DFT results

Cu3Ti-type Cu$_3$Sn, +1.5% [010]/[100] shear strain by r2SCAN meta-GGA => average nearest-neighbor distance 2.606 angstrom, shortest Cu–X distance (X in the first shell) 2.578 angstrom
BaCaBiTaO$_6$ (space group Cm, No. 8), at the lattice parameters of BaSrBiTaO$_6$ by r2SCAN meta-GGA => average nearest-neighbor distance 2.115 angstrom, mean Ca-site bond distance (CN = 5) 2.431 angstrom